compound & space group & case & functional & E$_{strain}$ [meV/atom] & mean in-plane normal stress in the tension-positive convention [GPa] \\
\hline
Ga$_2$Cu$_2$STe$_3$ & C2, monoclinic & -1% biaxial strain in the (001) plane & PET-MAD-S 1.6 (machine-learned potential) & 1.440 & -0.924 \\